formula	space group	system	functional	strain normal to the (10-10) plane [%]
PdAu	R-3m, No. 166	+2.4% biaxial strain parallel to (10-10)	DFT-PBEsol	-2.766